Calculated properties

amorphous SiO2 with 4.1 OH per nm², F atom (in CF2; bonded to C; one of 2 alike) of reacted CF2 (inserted into a surface Si-O bond), coverage 0.69 per nm² by HSE06 ΔSCF on r2SCAN+rVV10 geometries (remark: not checked against measurements; one small patch, and a learned potential made the glass; the surface is metastable, as it has a lower form; other products may be lower) => chemical shift ΔE_b of the fluorine 1s binding energy relative to fluorine bonded to carbon in CF2 vapour -3.14 eV
hydroxyl-covered monoclinic HfO2(-111) with OH densities of 2.3 nm⁻² (terminal) and 2.3 nm⁻² (bridging), F atom (bonded to C; one of 2 alike) of intact adsorbed CHF3, coverage 0.76 per nm² by r2SCAN ΔSCF on r2SCAN+rVV10 geometries (remark: not checked against measurements) => chemical shift ΔE_b of the fluorine 1s binding energy relative to fluorine bonded to carbon in CHF3 vapour -0.84 eV, F 1s CLS in the initial-state approximation, relative to F bonded to C in isolated CHF3 molecules 0.33 eV, F 1s core-level shift minus its initial-state part, relative to F bonded to C in gas-phase CHF3 -1.17 eV
α-alumina, F_O–H_i, charge -2, atom: F with 2 Al at 1.71 to 1.83 Å and 1 O at 2.22 Å, part of the defect by PBEsol ΔSCF on r2SCAN geometries (remark: such values missed their lab check, which had only other elements) => F 1s core-level binding energy shift relative to substitutional F on the O site in charge state +1 -3.38 eV
clean Si(100)-p(2×2) surface with asymmetric dimers, F atom (bonded to Si of the surface) of reacted SiF4 (split into F3Si (on Si) and F (on Si)), coverage 0.85 per nm² by HSE06 ΔSCF on r2SCAN+rVV10 geometries (remark: not checked against measurements; other products may be lower) => chemical shift ΔE_b of the fluorine 1s binding energy relative to fluorine bonded to silicon in SiF4 vapour -4.17 eV